Calculated properties

When CaZnP [C2/m] is calculated with r²SCAN, the fixed-lattice el-ph contribution to dE_g/dT at 300 K is -0.38 meV/K, the electron-phonon zero-point renormalization of the band gap (fixed lattice) is -86 meV and the electron-phonon renormalization of the band gap at 300 K (fixed lattice) is -159 meV.

We ran r²SCAN on PdNa₂C₂ [P3̄m1] and found that its slope of Eg(T) at T = 300 K is -0.34 meV/K, its zero-point renormalization of the band gap is -86 meV, its vibrational correction to the energy gap at 300 K including zero-point motion is -155 meV, its Eg(300 K) − Eg(0 K) is -69 meV and its isotropic average of the electronic dielectric tensor is 6.50.

When arsenopyrite-type FeAsTe is calculated with r²SCAN, the slope of Eg(T) at T = 300 K is -0.34 meV/K, the zero-point renormalization of the band gap is -70 meV, the vibrational correction to the energy gap at 300 K including zero-point motion is -134 meV, the Eg(300 K) − Eg(0 K) is -64 meV and the isotropic average of the electronic dielectric tensor is 21.30.

We ran r²SCAN on Al2SbAs [P-4m2] and found that its slope of Eg(T) at T = 300 K is -0.33 meV/K, its zero-point renormalization of the band gap is -57 meV, its vibrational correction to the energy gap at 300 K including zero-point motion is -125 meV, its Eg(300 K) − Eg(0 K) is -68 meV and its isotropic average of the electronic dielectric tensor is 9.40.

We ran r²SCAN on Al₇GaO₁₂ [R3̄] and found that its thermal expansion contribution to the band gap temperature coefficient at 300 K is -0.24 meV/K, its lattice expansion contribution to the zero-point renormalization of the band gap is -123 meV and its thermal expansion contribution to the band gap renormalization at 300 K (including zero-point expansion) is -155 meV.

When MgHf2O5 [Cmcm] is calculated with r²SCAN, the slope of Eg(T) at T = 300 K is -0.96 meV/K, the zero-point renormalization of the band gap is -543 meV, the vibrational correction to the energy gap at 300 K including zero-point motion is -704 meV, the Eg(300 K) − Eg(0 K) is -161 meV and the isotropic average of the electronic dielectric tensor is 3.60.

We ran r²SCAN on calcite-type ScBO₃ and found that its thermal expansion contribution to the band gap temperature coefficient at 300 K is -0.09 meV/K, its lattice expansion contribution to the zero-point renormalization of the band gap is -43 meV and its thermal expansion contribution to the band gap renormalization at 300 K (including zero-point expansion) is -56 meV.

When Zn2SeS [R3m] is calculated with r²SCAN, the slope of Eg(T) at T = 300 K is -0.52 meV/K, the zero-point renormalization of the band gap is -102 meV, the vibrational correction to the energy gap at 300 K including zero-point motion is -209 meV, the Eg(300 K) − Eg(0 K) is -107 meV and the isotropic average of the electronic dielectric tensor is 5.90.

When ilmenite-type ZnTiO3 [R-3] is calculated with r²SCAN, the thermal expansion contribution to the band gap temperature coefficient at 300 K is -0.02 meV/K, the lattice expansion contribution to the zero-point renormalization of the band gap is -4 meV and the thermal expansion contribution to the band gap renormalization at 300 K (including zero-point expansion) is -7 meV.

We ran r²SCAN on α-Al₄SiC₄ and found that its slope of Eg(T) at T = 300 K is -0.33 meV/K, its zero-point renormalization of the band gap is -224 meV, its vibrational correction to the energy gap at 300 K including zero-point motion is -275 meV, its Eg(300 K) − Eg(0 K) is -51 meV and its isotropic average of the electronic dielectric tensor is 7.10.

We ran r²SCAN on rutile GeO₂ and found that its thermal expansion contribution to the band gap temperature coefficient at 300 K is -0.22 meV/K, its lattice expansion contribution to the zero-point renormalization of the band gap is -110 meV and its thermal expansion contribution to the band gap renormalization at 300 K (including zero-point expansion) is -142 meV.

We ran r²SCAN on wurtzite-stannite CdCu₂GeS₄ and found that its slope of Eg(T) at T = 300 K is -0.28 meV/K, its zero-point renormalization of the band gap is -85 meV, its vibrational correction to the energy gap at 300 K including zero-point motion is -130 meV, its Eg(300 K) − Eg(0 K) is -45 meV and its isotropic average of the electronic dielectric tensor is 7.80.